Task: estimate the HSE06 result for a missing Mg atom (V_Mg) in magnesium monoxide in Fm-3m (charge +1, spin 3/2, about C2v symmetry, nucleus: Mg with 6 O at 2.06 to 2.13 Å, 2.12 Å from the atom with the most spin, mean of 2 alike) (remark: HSE06, which gave the structure, may spread the hole too far).
Answer: ²⁵Mg quadrupolar coupling constant CQ -2.76 MHz, asymmetry parameter of the electric-field-gradient (EFG) tensor 0.33, local spin population from Voronoi analysis -0.009 electrons, Ns↑ − Ns↓ in the atom's PAW sphere -0.002 electrons, p-orbital spin population in the atom's PAW sphere -0.002 electrons and d-projected spin magnetization within the atom's PAW sphere -0.001 electrons

Q: What does PBEsol give for polar o-Hf0.5Zr0.5O2 co-doped on the cation sublattice with La (6.25%) and Ta (6.25%) (stress-free, single Hf14Zr14La2Ta2O64 special quasirandom structure, collective polarization reversal through the nonpolar tetragonal intermediate) (remark: the same calculation in r2SCAN+rVV10 missed its lab check; real films switch at far lower fields)?
A: The intrinsic switching field from the maximum slope of the energy path, forward is 10.3 MV/cm and the intrinsic Ec from the steepest slope of the path (backward) is 12.2 MV/cm.

Q: What does rev-vdW-DF2 give for interstitial Te inside the layer in free-standing monolayer 2H-MoTe2 (remark: the same atoms are lower as another defect; an unsure charge correction; such values missed their lab check)?
A: The (1-/2-) charge transition level above the VBM is 1.76 eV, the (1-/2-) charge transition level below the CBM is -0.65 eV and the defect level ε(-1/-2) with respect to the vacuum level is -3.32 eV.

Task: estimate the r2SCAN+rVV10 with HSE06 band edges result for an interstitial Si atom (Si_i) in 2H-molybdenum(IV) selenide in P63/mmc (remark: a lower state may be missing).
Answer: (2+/0) charge transition level above the VBM 0.66 eV, (2+/0) charge transition level below the CBM 0.74 eV, (0/2-) charge transition level above the VBM 1.07 eV and (0/2-) charge transition level below the CBM 0.32 eV

Task: estimate the LC-ωPBE-D3(BJ)/SMD//B3LYP-D4 result for the aqueous cleavage of the Si-H bond of SiH(SiH3)2-H (a cluster model of silicon) by HO2⁻ (keeping its O-O bond) (microsolvated by 3 extra waters, 1 mol/L etchant, associative route) (remark: this method missed its lab check).
Answer: Gibbs free energy barrier at 25 °C (largest rise from the reactants or any preceding minimum) 78.5 kJ/mol and log10 of the Eyring rate constant per bond (s⁻¹) at 25 °C and 1 M etchant -1.0

Q: What does scalar-relativistic r2SCAN give for a single gas-phase pair of neutral Mg and P atoms (lowest-energy state found, zero impact parameter, as a function of c.m. collision energy) (remark: not checked against measurements)?
A: The minimum interatomic separation R_min in a collision at 1000 eV is 0.3768 angstrom and the minimum interatomic separation R_min in a collision at 3000 eV is 0.231 angstrom.

Task: estimate the HSE06-D3(BJ)//r2SCAN+rVV10 result for the reaction HfCl3* → HfCl2* + Cl* (further dissociation; following HfCl4 → HfCl3* + Cl*; the grafted Hf is bonded to two O of the surface) on bare monoclinic ZrO2(-111) (1.33 nm² cell) (remark: not checked against measurements).
Answer: activation energy 0.76 eV and reverse activation energy 0.17 eV

Task: estimate the HSE06 result for HfO2/Si(001) interface with a nearby oxygen vacancy (1.1 Å into the amorphous HfO2 from interface 1, the upper (001) face of Si against HfO2, at a site bonded to 2 Hf + 1 Si, Fermi level at the VBM of Si, against O2 molecules) (remark: one site in one model; not checked against measurements).
Answer: formation energy, charge state 0 5.30 eV